orthorhombic Cu₂AgAu₄ (Pbam, orthorhombic) by GGA-PBEsol => density of states within about 0.4 eV of the Fermi level 0.316 states/eV per atom
hexagonal Ni₇Ta (P6̄m2, hexagonal), neutral interstitial nitrogen (Nᵢ), simulation box of 24 atoms by r2SCAN+SOC => density of states within about 0.4 eV of the Fermi level 1.090 states/eV per atom